First-principles data

Within r²SCAN+rVV10, the Rh (111)–In2O3 (0001) (corundum structure) interface is found to have a spacing of 2.24 Å.
Within HSE06+SOC, the In0.0625Al0.9375As0.6875P0.3125/GaAs heterojunction, (001) orientation, at the in-plane lattice constant of GaAs is found to have an electron barrier from the first layer into the second of -0.025 eV, a hole barrier from the first layer into the second of -0.630 eV, a computed first layer's gap of 1.959 eV and a computed second layer's gap of 1.304 eV.
Within r²SCAN, Zr_Mo at the Mo(110)/4H-SiC(0001) interface (1.22×10¹⁴ cm⁻²) (remark: the contact is strongly strained; an idealized interface; this method failed its lab check on Si and Ge) is found to have an energy relative to the main interface site (in place of Mo, in the first atomic layer of Mo) of 0.00 eV and an energy relative to the main interface site (in place of Mo, in the interior of Mo) of 1.08 eV.
a crystalline Hf3WN4/a-Al2O3 gate stack, interfacial oxygen 4.5 nm⁻² was studied in r²SCAN with HSE06 band edges (remark: a learned potential made the glass; doubtful), where its hole barrier equals 3.891 eV.
Within a dielectric-dependent hybrid+SOC, LaSc0.75Lu0.25O3/SrZrO3 on SrZrO3(001) is found to have a hole barrier from the first layer into the second of 0.746 eV, a computed first layer's gap of 6.015 eV and a computed second layer's gap of 5.925 eV.
Cu2HgSiS4 (110) grown on ZnRh2O4 (111) was studied in r²SCAN+rVV10, where its work of separation equals 1.26 J/m², its shortest distance across equals 2.00 Å and its interface dipole equals 0.77 eV.
Within r²SCAN+rVV10, Sr (0001) grown on WB (001) is found to have a work of separation of 2.03 J/m², a shortest distance across of 2.76 Å and a contact potential of -1.92 eV.
Ta5Ge3 (110) grown on Ti (0001) was studied in r²SCAN+rVV10, where its work of separation equals 4.76 J/m², its shortest distance across equals 2.65 Å and its contact potential equals -0.58 eV.
Within r²SCAN+rVV10, the Pb (001)–Y2SiO5 (001) (X2 oxyorthosilicate structure) interface (remark: this method failed a lab check: a work of adhesion's change between two substrates) is found to have a work of separation of 0.51 J/m², a work of adhesion (at most twice the metal's surface energy) of 0.51 J/m² and a contact angle of 85 degrees.
the TiN (001)–KTaO3 (110) (cubic perovskite structure) interface was studied in r²SCAN+rVV10, where its spacing equals 2.11 Å.
a TiW (100) [bcc (100)]/TiO2 (100) (P4_2/mnm) Schottky contact was studied in r²SCAN+rVV10 with HSE06 band edges (remark: this method failed a lab check: a barrier's change between two metals on one substrate), where its electron barrier equals 0.46 eV and its hole barrier equals 2.92 eV.
the PbSnO3/KTaO3 heterojunction, (001) orientation, at the in-plane lattice constant of KTaO3 was studied in a dielectric-dependent hybrid+SOC, where its hole barrier from the first layer into the second equals 0.569 eV, its computed first layer's gap equals 3.183 eV and its computed second layer's gap equals 3.775 eV.